DFT results

Sn2PtCa2 (space group C2/m) by r²SCAN => Ca 3d projected DOS at the Fermi level (states/eV per Ca atom) 0.25, Pt 5d projected DOS at the Fermi level (states/eV per Pt atom) 0.23, Sn 5s projected DOS at the Fermi level (states/eV per Sn atom) 0.023, Sn 5p projected DOS at the Fermi level (states/eV per Sn atom) 0.40
CuHf3Si3 (space group C2/m) by r²SCAN => Hf 5d projected DOS at the Fermi level (states/eV per Hf atom) 0.55, Cu 3d projected DOS at the Fermi level (states/eV per Cu atom) 0.10, Si 3p projected DOS at the Fermi level (states/eV per Si atom) 0.11
Al2ZnPd4La (space group R-3m) by r²SCAN => La 5d projected DOS at the Fermi level (states/eV per La atom) 0.76, La 4f projected DOS at the Fermi level (states/eV per La atom) 0.080, Pd 4d projected DOS at the Fermi level (states/eV per Pd atom) 0.17, Zn 3d projected DOS at the Fermi level (states/eV per Zn atom) 0.009, Al 3p projected DOS at the Fermi level (states/eV per Al atom) 0.48
Ir2NiMg (space group Cm) by r²SCAN => Ni 3d projected DOS at the Fermi level (states/eV per Ni atom) 0.75, Ir 5d projected DOS at the Fermi level (states/eV per Ir atom) 0.67
PaUS4 (space group I41/amd) by r²SCAN => Pa 6d projected DOS at the Fermi level (states/eV per Pa atom) 0.044, Pa 5f projected DOS at the Fermi level (states/eV per Pa atom) 1.28, U 6d projected DOS at the Fermi level (states/eV per U atom) 0.076, U 5f projected DOS at the Fermi level (states/eV per U atom) 1.84, S 3p projected DOS at the Fermi level (states/eV per S atom) 0.035
Hf2Hg (space group I4/mmm) by r²SCAN => Hf 5d projected DOS at the Fermi level (states/eV per Hf atom) 0.74, Hg 5d projected DOS at the Fermi level (states/eV per Hg atom) 0.037
Sn2CuLi2 (space group I4_1/amd) by r²SCAN => Cu 3d projected DOS at the Fermi level (states/eV per Cu atom) 0.10, Sn 5s projected DOS at the Fermi level (states/eV per Sn atom) 0.037, Sn 5p projected DOS at the Fermi level (states/eV per Sn atom) 0.49
Al4Cu3PtCa2 (space group P-4m2) by r²SCAN => Ca 3d projected DOS at the Fermi level (states/eV per Ca atom) 0.46, Pt 5d projected DOS at the Fermi level (states/eV per Pt atom) 0.28, Cu 3d projected DOS at the Fermi level (states/eV per Cu atom) 0.10, Al 3p projected DOS at the Fermi level (states/eV per Al atom) 0.54